Simulation summary

With DFT (r2SCAN), we obtain for BaNiAl in P2$_{1}$3, #198 a number of 5p electrons per barium atom in filled states of 5.9, an occupied Ba 5p band center relative to the Fermi level of -13.65 eV, a number of 3d electrons per nickel atom in filled states of 9.0, an occupied Ni 3d band center relative to the Fermi level of -1.57 eV, a number of 3p electrons per aluminum atom in filled states of 2.6 and an occupied Al 3p band center relative to the Fermi level of -1.77 eV.